- K₂HgSiSe₄ (I4̄2m), -2.4% uniaxial strain along [001]: HSE06 theoretical min. direct gap 2.928 eV
- MgY₃C (Pm3̄m), +1% uniaxial strain along [110]: HSE06 volume 25.0 Å^3/atom